Calculated properties

At the r2SCAN level, β-sodium gallate(010) (10.8 Å slab) shows a conduction band minimum below the vacuum level of 3.05 eV. At the HSE03+SOC level, Au substituting for Pt (site 3 of 5) in VPt12Pd3 [P4/mmm] (8.33% Au) shows a DOS within ~0.4 eV of EF of 0.979 states/eV per atom. At the BEEF-vdW level, an Al_Sb center in Pd6Ge2Sb [P31m] (1 out of 6) (remark: doubtful: it includes the strain energy of another functional's geometry) shows a substitution energy E_sub of -1.32 eV. At the LDA level, Y3Sc2(001) [C2/c] (8.3 Å slab) (remark: doubtful: it includes the strain energy of another functional's geometry) shows a surface formation energy of 1.37 J m⁻². According to HSE06, Bi substituting for P in BeGePAs [I212121] (1 in 16) (remark: doubtful: it includes the strain energy of another functional's geometry) has a substitution energy E_sub of 1.61 eV. At the r2SCAN level, Y3Sb2S [P-3m1] shows a DOS within ~0.2 eV of EF of 0.277 states/eV per atom. According to HSE06, K4Y2Sb2Se7I [Cm] (far pair) has a theoretical max. energy gap near EF of 1.625 eV and a theoretical energy gap between occupied and unoccupied states of 1.625 eV. At the GFN1-xTB (tight binding) level, GeSi4C2 [Cm] shows a DOS within ~0.4 eV of EF of 0.179 states/eV per atom. At the SOGGA level, W2MoSi5C8 [R3m] (remark: doubtful: it includes the strain energy of another functional's geometry) shows a formation energy from the elements of 0.18 eV atom⁻¹. According to r2SCAN, Pb substituting for Al in CuAlTe2 [I-42d] (1 in 8) has a substitution energy E_sub of 1.44 eV. According to SevenNet-0+D3(BJ) (machine-learned potential), a Cl_Te center (6-fold site) in sulphotsumoite (Bi3Te2S) (1 out of 12) has a substitution energy E_sub of -0.89 eV. At the PBEsol level, Co2Pd3Ni4(001) [C2/m] (22.0 Å slab) shows a magnetic moment per atom of 0.83 μ_B/atom. According to PET-OMat-S (machine-learned potential), Pt substituting for Au (5-fold site) in LaAu3In4 [P4/mmm] (1 in 12) has a substitution energy E_sub of -0.53 eV. According to r2SCAN, Ti5Pd6Al [Immm] has a crystal density of 8.221 g/cc, an average nearest-neighbor distance ⟨dNN⟩ of 2.651 angstrom, a lattice constant a of 4.148 angstrom, a unit-cell parameter b of 7.218 angstrom, a c-axis length of 12.21 angstrom and a Pd–neighbour distance averaged over the 13 closest atoms of 2.836 angstrom. According to r2SCAN+rVV10, Pt5Ni4 [C2/m] has a formation energy from the elements of -0.08 eV atom⁻¹. Experimentally, NaFeO2 (β, Pna21) has an ordered moment of 4.2 μB (for Fe, 290 K). According to HSE06, sodium ferrite [Pc] has a theoretical max. energy gap near EF of 4.640 eV, a theoretical energy gap between occupied and unoccupied states of 4.640 eV and a max. atomic spin moment ms of 3.885 μB. According to MACE-MPA-0 (machine-learned potential), PbSiGe3O9 [P-6c2] (remark: doubtful: the cell and its end members may not have kept one structure) has a mixing enthalpy with respect to P-6c2 PbSi4O9 and P-6c2 PbGe4O9 of 35.60 meV per atom. According to PBEsol, Pd2NiGe4 [C2/m] has an average volume per atom of 16.2 A^3/atom. According to MACE-MPA-0 (machine-learned potential), PdNi4Cu4(001) [I4/mmm] (5.3 Å slab) has a surface formation energy of 1.76 J m⁻². According to vdW-DF3-opt1, the (010) surface of Sr2MgPt2Sn3 [Cm] (8.8 Å film) has a DOS within ~0.2 eV of EF of 0.457 states/eV per atom. According to r2SCAN, Cd4Hg2S5Se [P3m1] has a theoretical max. energy gap near EF of 0.313 eV and a theoretical energy gap between occupied and unoccupied states of 0.313 eV. At the HSE03+SOC level, the (10-11) surface of YScO3 [R-3] (4.5 Å film) shows a conduction band minimum below the vacuum level of 1.16 eV. At the optB88-vdW level, Y2IrSi(010) [Amm2] (8.3 Å slab) shows a theoretical bandgap energy of 0.00 eV. At the SCAN level, an As_In^{×} center in In3Ga4As7 [R3] (vs. pure elements, 28 atoms/cell) (remark: doubtful: it includes the strain energy of another functional's geometry) shows a ΔEf of 2.00 eV.